First-principles data

- monoclinic GaSc4Te3 (010) (space group #13): DFT (r2SCAN) E_surf 0.67 J m⁻²
- tetragonal ZnBa2N2 (101) (space group #139): r2SCAN+rVV10 E_surf 0.74 J m⁻²